Computed values

We ran r2SCAN ΔSCF on r2SCAN+rVV10 geometries on a C atom (bonded to 3 H and Si; one of 3 alike) of intact adsorbed SiMe3F on Ir(111)-(2×2) with 0.25 ML of O in fcc sites (at a coverage of 0.98/nm²) (remark: not checked against measurements) and found that its initial-state part of the C 1s shift (relative to C bonded to 3 H and Si in gaseous SiMe3F, after adding the adsorbate-free surface's work function) is 0.86 eV.
When an Al atom (bonded to 3 O at 1.79 to 1.91 Å and 2 Mo at 2.66 to 2.97 Å; 2.3 Å into the amorphous Al2O3 from the electrode's outer plane) in a stack of amorphous Al2O3 between Mo(110) electrodes is calculated with PBEsol ΔSCF on r2SCAN geometries (remark: atoms' shifts narrowly missed their lab check; one small model of the interface; the stack has a lower, rebuilt form; the oxide's binding energies are probably too high), the core-level Al 2p binding energy (from the Fermi level, calibrated to one measured line) is 73.73 eV.
When amorphous Ni60Al15N25 (melt-quenched, begun with parallel moments) is calculated with LDA on PBEsol geometries (remark: some light atoms bonded to each other; a learned potential made the glass), the density of states at the Fermi level is 0.58 states/(eV atom).
We ran HSE06 on a Si atom (bonded to 1 F at 1.60 Å and 3 Si at 2.32 to 2.34 Å; bonded to the added F; 1.1 Å into the Si from the interface) at a Si dangling bond (backed by three Si, a model of the Pb1 centre) with added F (charge 0; 0.4 Å into the Si from the interface) in a stack of Si4O5N2 film on the Si(001) substrate (remark: one small model of the interface) and found that its intrinsic-atomic-orbital (IAO) charge of Si (ground state) is 0.54 e.
When potassium at the gallium position (K_Ga) in β-gallium(III) oxide (charge -1, spin 1/2, on the Ga site with 6 O at a mean 2.00 Å, about C1 symmetry, nucleus: Ga with 6 O at 1.93 to 2.08 Å, 3.26 Å from the atom with the most spin) is calculated with HSE06 (remark: this charge is never the stable one; the isotropic part lacks core polarization), the isotropic ⁶⁹Ga hyperfine coupling a is -12.1 MHz and the axial ⁶⁹Ga hyperfine coupling b (A∥ = a + 2b) is 0.38 MHz.
When palladium at the aluminum position (Pd_Al) in 2H-aluminum nitride (total magnetic moment 2 μB for q = -1 and 1 μB for q = -2) is calculated with r2SCAN (remark: from an extrapolated curve; such barriers missed their lab check, and real ones can be far lower), the classical capture barrier from the configuration-coordinate curves (electron capture at charge -1) is 0.94 eV and the classical capture barrier from the configuration-coordinate curves (hole capture at charge -2) is 2.09 eV.
We ran binary-encounter-Bethe (BEB) theory on G0W0 levels//ωB97X-D3(BJ) on gaseous BeS (name: beryllium monosulfide) (remark: not checked against measurements) and found that its electron energy at the peak of the ionization cross section is 50 eV.
When a cadmium–fluorine defect pair (Cd_Ga–F_N) in wurtzite gallium(III) nitride [P6_3mc, hexagonal] (charge 0, spin 1/2, about C1 symmetry, nucleus: N with 4 Ga at 1.95 to 1.96 Å, 1.96 Å from the atom with the most spin) is calculated with PBEsol on HSE06 geometries (remark: this charge is never the stable one), the isotropic ¹⁴N hyperfine coupling a is 12.4 MHz, the axial ¹⁴N hyperfine coupling b (A∥ = a + 2b) is 1.40 MHz, the quadrupole coupling eQVzz/h of ¹⁴N is 0.21 MHz and the net spin on the atom (in its Voronoi cell) is 0.031 electrons.
When a surface Si atom (bonded to Cl and 2 Ge, and to O of the adsorbate; 2.0 Å below the adsorbate-free surface's top heavy atom) beside reacted RuO4 (split into O2Ru (on Ge and Si), O (on Ge and Si) and O (on Si)) on (100)-oriented Si0.5Ge0.5 in the 2×1 dimer reconstruction with one chemisorbed Cl at every dimer atom (at a coverage of 0.82/nm²) is calculated with PBEsol ΔSCF on r2SCAN+rVV10 geometries (remark: its lab check passed, but had no case like this; one random arrangement of the alloy; other products may be lower), the core-level Si 2p3/2 binding energy (from the vacuum level of the adsorbate-free surface, calibrated to one measured line) is 106.51 eV and the core-level Si 2p3/2 binding-energy shift (relative to the substrate's own line) is 1.15 eV.
When Si dangling bond back-bonded to two Si and one O near the Al2O3/Si(001) interface (0.6 Å into the Si from interface 2, the lower (001) face of Si against Al2O3, total charge 0, reaction: Si-F + H2O → Si-OH + HF) is calculated with HSE06 (remark: one path at one site in one model; an end point may not be fully relaxed; the path dips below its end; not checked against measurements), the energy of the final state relative to the neutral passivated site alone and H2O in the gas is 0.64 eV.
When interstitial silver (Ag_i) in sinoite (disilicon dinitride oxide) (in the lowest-lying minimum on its diffusion path) is calculated with r2SCAN (remark: not checked against measurements), the lowest principal value of the elastic dipole (positive if it expands the crystal) (charge +1, Fermi level at the valence band top) is -0.1 eV, the middle principal value of the elastic dipole (positive if it expands the crystal) (charge +1, Fermi level at the valence band top) is 0.6 eV and the highest principal value of the elastic dipole (positive if it expands the crystal) (charge +1, Fermi level at the valence band top) is 2.3 eV.
When the reaction Rh(EtCp)(CO)2* → Rh(CO)2* + (EtCp)* on Rh(111) precovered with 7.6 CO per nm² (A = 1.57 nm²) is calculated with harmonic transition-state theory on RPBE//rev-vdW-DF2 (remark: only an estimate, as no saddle converged; may be too fast, as any rise to the separated fragments isn't counted), the log10 of the forward rate constant in s⁻¹ (200 °C) is -5.5, the log10 of the forward rate constant in s⁻¹ (300 °C) is -1.9 and the log10 of the forward rate constant in s⁻¹ (400 °C) is 0.6.
We ran HSE06 on r2SCAN geometries on an O atom (bonded to 3 In; 2.74 Å from the defect) at interstitial H (charge -1; as H on metal; nearest metals Zn at 1.6 Å, Zn at 1.8 Å, Zn at 2.9 Å, In at 2.9 Å and In at 3.1 Å) in a-In-Zn-O (cation ratio In:Zn = 2:1) (remark: such values missed their lab check; a learned potential made the glass; usually not the lowest form at this charge) and found that its quadrupole coupling C_Q of ¹⁷O is -2.93 MHz.
When a single interstitial In atom in a-WO3 (in charge state +3, mean value across supercells) is calculated with DD-PBE0 on r2SCAN geometries (remark: not checked against measurements; a learned potential made the glass; may be too low, as a lower state was found), the barrier to migrate 10 Å from its lowest site is 2.69 eV.
When an O atom (bonded to 2 Ga and 1 Zn; to 1 Ga and 2 Zn without the defect; 3.64 Å from the defect) at an O vacancy holding one H (charge +1; as H on metal; the missing O was bonded to 1 In, 1 Ga and 1 Zn; nearest metals Zn at 1.9 Å, In at 2.2 Å, In at 3.0 Å, Zn at 3.1 Å and Zn at 3.1 Å) in amorphous In-Ga-Zn oxide (In:Ga:Zn = 2:1:3) is calculated with r2SCAN (remark: such values missed their lab check; a learned potential made the glass; includes a lasting rearrangement of the glass), the quadrupole coupling C_Q of ¹⁷O is 5.62 MHz and the field-gradient asymmetry η is 0.67.
When an In atom (bonded to 5 O at 2.10 to 2.15 Å) in amorphous In-Zn oxide (In:Zn = 5:1) (defect-free, quenched sample 6) is calculated with r2SCAN with semicore states (remark: such values missed their lab check, which had only other elements; a learned potential made the glass), the quadrupole coupling C_Q of ¹¹⁵In is 245 MHz.